First-principles data

We ran DFT-r2SCAN on Hf6NO [R-3] (at 1.5 GPa) and found that its mean density of states in a window of roughly ±0.2 eV centred on E_F is 0.408 states/eV per atom.

We ran DFT-PBEsol on RuCo3Ni3 [R3m] (+2.25% biaxial strain parallel to (0001), zero out-of-plane strain) and found that its mean density of states in a window of roughly ±0.2 eV centred on E_F is 1.420 states/eV per atom, its spin polarization near the Fermi level is -54.01 %, its largest local magnetic moment (spin contribution) is 1.756 μB, its strain energy per atom is 19.78 meV/atom and its mean in-plane stress σ_∥ (positive = tensile) is 11.87 GPa.

We ran HSEsol on HgAsP [C2] and found that its mean density of states in a window of roughly ±0.2 eV centred on E_F is 0.237 states/eV per atom.

We ran DFT (LDA) on ReSSe [P63mc] and found that its mean density of states in a window of roughly ±0.2 eV centred on E_F is 0.750 states/eV per atom.

We ran DFT-PBEsol on TiPtGe [P4/nmm] (+2.25% (001) biaxial strain) and found that its mean density of states in a window of roughly ±0.2 eV centred on E_F is 0.410 states/eV per atom, its strain energy per atom is 12.11 meV/atom and its mean in-plane stress σ_∥ (positive = tensile) is 4.630 GPa.

When Fe5Ga [P-3m1] is calculated with BEEF-vdW, the mean density of states in a window of roughly ±0.2 eV centred on E_F is 0.732 states/eV per atom, the spin polarization near the Fermi level is -32.99 % and the largest local magnetic moment (spin contribution) is 2.463 μB.

We ran DFT-r2SCAN on Nb5Ta4Co [P4/mmm] and found that its mean density of states in a window of roughly ±0.2 eV centred on E_F is 1.189 states/eV per atom.

We ran PBEsol+SOC on CaLaMn4As4 [P4/mmm] and found that its mean density of states in a window of roughly ±0.2 eV centred on E_F is 0.948 states/eV per atom, its largest local magnetic moment (spin contribution) is 3.183 μB and its max. abs. orbital moment on a single atom is 0.026 μB.

We ran DFT-PBEsol on La2Au2CuPt3 [Cm] (+1.2% (001) biaxial strain) (remark: doubtful) and found that its mean density of states in a window of roughly ±0.2 eV centred on E_F is 0.359 states/eV per atom.

When SnMo2S3Se3 [P3m1] is calculated with r²SCAN+D3(BJ), the mean density of states in a window of roughly ±0.2 eV centred on E_F is 0.134 states/eV per atom.

When HfNiAgAl [F-43m] (with the lattice vectors of TiNiAgAl) is calculated with DFT-r2SCAN, the mean density of states in a window of roughly ±0.2 eV centred on E_F is 0.376 states/eV per atom, the ⟨v_F⟩ is 3.193 10⁵ m/s and the largest local magnetic moment (spin contribution) is 0.000 μB.

When TiRhPtCu [Pmmm] (under an applied pressure of 1.5 GPa) is calculated with DFT-r2SCAN, the mean density of states in a window of roughly ±0.2 eV centred on E_F is 0.199 states/eV per atom and the ⟨v_F⟩ is 4.232 10⁵ m/s.

We ran WC on Sr2Pt3LiBi4 [P-4m2] and found that its mean density of states in a window of roughly ±0.2 eV centred on E_F is 0.387 states/eV per atom.

We ran DFT-PBEsol on BaPdSe3 [P63/mmc] and found that its mean density of states in a window of roughly ±0.2 eV centred on E_F is 0.491 states/eV per atom, its elastic stiffness coefficient c11 is 55.92 GPa, its elastic stiffness coefficient c12 is 37.34 GPa, its elastic stiffness coefficient c13 is 30.46 GPa, its elastic stiffness coefficient c33 is 53.38 GPa and its elastic stiffness coefficient c44 is -13.79 GPa.

When ordered Ta0.8Nb0.2C [I4/m] is calculated with HISS, the mean density of states in a window of roughly ±0.2 eV centred on E_F is 0.255 states/eV per atom.

When VRuCoNi [Pmmm] is calculated with PBEsol+SOC, the mean density of states in a window of roughly ±0.2 eV centred on E_F is 0.944 states/eV per atom, the largest local magnetic moment (spin contribution) is 0.792 μB and the max. abs. orbital moment on a single atom is 0.042 μB.